monoclinic ZrO2(-111), hydroxylated (4.5 bridging OH per nm²), tetrakis(dimethylamido)hafnium adsorbed on a full inhibitor layer of butanethiol (bound by BuSH + OH* → C4H9S* + H2O; 3.0 per nm²), less one molecule per cell,, slab cell with a surface area of 1.33 nm² | transition-state theory on ωB97M-V//r2SCAN+rVV10 (remark: not checked against measurements; with estimated vibrations) | Arrhenius activation energy of molecular desorption (250 °C) 1.71 eV | log10 of the rate constant of molecular desorption in s⁻¹ (150 °C) 4.7 | log10 of the rate constant of molecular desorption in s⁻¹ (250 °C) 8.6 | log10 of the rate constant of molecular desorption in s⁻¹ (350 °C) 11.3
amorphous Al2O3 surface with an OH density of 7.2 nm⁻², Mo(CO)6 adsorbed on a full inhibitor layer of butylphosphonic acid (bound by BuPO3H2 + OH* → PC4H10O3* + H2O; 5.4 per nm²), less one molecule per cell,, slab cell with a surface area of 1.11 nm² | transition-state theory on optB88-vdW//r2SCAN+rVV10 (remark: not checked against measurements; one patch of a glass that a learned potential made; the reference layer relaxed to a lower form; the slab has a lower form; with estimated vibrations) | Arrhenius activation energy of molecular desorption (250 °C) 0.72 eV | log10 of the rate constant of molecular desorption in s⁻¹ (150 °C) 7.8 | log10 of the rate constant of molecular desorption in s⁻¹ (250 °C) 9.5 | log10 of the rate constant of molecular desorption in s⁻¹ (350 °C) 10.6
ruthenium (0001) surface with an ordered (2×2) oxygen adlayer in hcp hollows at 1/4 monolayer coverage, butanethiol adsorbed, slab cell with a surface area of 1.01 nm² | transition-state theory on rev-vdW-DF2//r2SCAN+rVV10 (remark: not checked against measurements) | Arrhenius activation energy of molecular desorption (250 °C) 1.58 eV | log10 of the rate constant of molecular desorption in s⁻¹ (150 °C) -0.7 | log10 of the rate constant of molecular desorption in s⁻¹ (250 °C) 2.9 | log10 of the rate constant of molecular desorption in s⁻¹ (350 °C) 5.3 | log10 of the rate constant of molecular desorption in s⁻¹ (450 °C) 7.0
amorphous Si3N4 with 4.3 NH2 and 4.3 NH per nm², tricarbonyl(cycloheptatriene)molybdenum adsorbed, 1.16 nm² cell | transition-state theory on ωB97M-V//r2SCAN+rVV10 (remark: not checked against measurements; one patch of a glass that a learned potential made; the slab has a lower form) | Arrhenius activation energy of molecular desorption (250 °C) 0.85 eV | log10 of the rate constant of molecular desorption in s⁻¹ (150 °C) 7.6 | log10 of the rate constant of molecular desorption in s⁻¹ (250 °C) 9.5 | log10 of the rate constant of molecular desorption in s⁻¹ (350 °C) 10.9 | log10 of the rate constant of molecular desorption in s⁻¹ (450 °C) 11.8